crystal	case	method	remark	result
Al2O3/In0.5Ga0.5As(001) stack (As-terminated substrate)	model's 2 Al atoms bonded to six O in the amorphous Al2O3 in a stack	PBEsol on HSE06 geometries	atoms' shifts narrowly missed their lab check; one small model of the interface; the alloy is an ordered stand-in; the frozen core made Al's shifts 12% off in test molecules	⟨ΔE_B⟩ of Al 2p (initial state, zero at the mean line inside the amorphous Al2O3) -0.08 eV; minimum initial-state Al 2p core-level shift relative to the mean line inside the amorphous Al2O3 -0.11 eV; highest Al 2p core-level BE shift excluding final-state effects, referenced to the mean line inside the amorphous Al2O3 -0.04 eV
amorphous Al2O3 on amorphous Si3N4	model's 19 Al atoms bonded to five O in the amorphous Al2O3 in a stack	PBEsol on HSE06 geometries	atoms' shifts narrowly missed their lab check; one small model of the interface; the frozen core made Al's shifts 12% off in test molecules	⟨ΔE_B⟩ of Al 2p (initial state, zero at the mean line inside the amorphous Al2O3) -0.08 eV; minimum initial-state Al 2p core-level shift relative to the mean line inside the amorphous Al2O3 -0.67 eV; highest Al 2p core-level BE shift excluding final-state effects, referenced to the mean line inside the amorphous Al2O3 0.57 eV
o-HfO2(100) on a-Al2O3	model's 6 Al atoms bonded to six O in the amorphous Al2O3 in a stack	PBEsol on HSE06 geometries	atoms' shifts narrowly missed their lab check; one small model of the interface; the frozen core made Al's shifts 12% off in test molecules	⟨ΔE_B⟩ of Al 2p (initial state, zero at the mean line inside the amorphous Al2O3) 0.24 eV; minimum initial-state Al 2p core-level shift relative to the mean line inside the amorphous Al2O3 -0.36 eV; highest Al 2p core-level BE shift excluding final-state effects, referenced to the mean line inside the amorphous Al2O3 0.63 eV
Al2O3 on GaN(0001)	model's 7 Al atoms bonded to three O and one N in the amorphous Al2O3 in a stack	PBEsol on HSE06 geometries	atoms' shifts narrowly missed their lab check; one small model of the interface; the glass has partly ordered; the frozen core made Al's shifts 12% off in test molecules	⟨ΔE_B⟩ of Al 2p (initial state, zero at the mean line inside the amorphous Al2O3) 0.04 eV; minimum initial-state Al 2p core-level shift relative to the mean line inside the amorphous Al2O3 -0.13 eV; highest Al 2p core-level BE shift excluding final-state effects, referenced to the mean line inside the amorphous Al2O3 0.21 eV
4H-SiC(0001) with an overlayer of Al2O3	model's 19 Al atoms bonded to five O in the amorphous Al2O3 in a stack	PBEsol on HSE06 geometries	atoms' shifts narrowly missed their lab check; one small model of the interface; the frozen core made Al's shifts 12% off in test molecules	⟨ΔE_B⟩ of Al 2p (initial state, zero at the mean line inside the amorphous Al2O3) 0.00 eV; minimum initial-state Al 2p core-level shift relative to the mean line inside the amorphous Al2O3 -0.95 eV; highest Al 2p core-level BE shift excluding final-state effects, referenced to the mean line inside the amorphous Al2O3 1.06 eV
monoclinic HfO2(001) between Ti3AlC(001) electrodes	model's 2 Al atoms bonded to eight Ti in the electrode in a stack	PBEsol on r²SCAN geometries	atoms' shifts narrowly missed their lab check; one small model of the interface; the stack's own moments are left out; the frozen core made Al's shifts 12% off in test molecules	mean initial-state Al 2p BE shift vs. the mean BE inside the electrode -0.31 eV; lowest initial-state Al 2p chemical shift referenced to the mean peak position inside the electrode -0.32 eV; max. initial-state Al 2p BE shift vs. the mean BE inside the electrode -0.30 eV
a-Al2O3/a-InGaZn4O7 stack	model's 21 Al atoms bonded to five O in the amorphous Al2O3 in a stack	PBEsol on HSE06 geometries	atoms' shifts narrowly missed their lab check; one small model of the interface; the frozen core made Al's shifts 12% off in test molecules	⟨ΔE_B⟩ of Al 2p (initial state, zero at the mean line inside the amorphous Al2O3) 0.12 eV; minimum initial-state Al 2p core-level shift relative to the mean line inside the amorphous Al2O3 -0.37 eV; highest Al 2p core-level BE shift excluding final-state effects, referenced to the mean line inside the amorphous Al2O3 0.37 eV
amorphous Al2O3 between TiN(001) electrodes	model's 14 Al atoms bonded to five O in the amorphous Al2O3 in a stack	PBEsol on r²SCAN geometries	atoms' shifts narrowly missed their lab check; one small model of the interface; the stack has a lower, rebuilt form; the shift's zero is unsure by a few tenths of an eV; the frozen core made Al's shifts 12% off in test molecules	average Al 2p binding energy shift without final-state screening, with zero at the mean line in amorphous Al2O3 at a distance of 3 to 5.5 Å from the metal 0.44 eV; minimum initial-state contribution to the Al 2p binding-energy shift, measured from the mean line 3 to 5.5 Å into the amorphous Al2O3 from the metal -0.12 eV; upper end of the range of initial-state Al 2p XPS shifts relative to the mean line 3 to 5.5 Å away from the metal in amorphous Al2O3 1.09 eV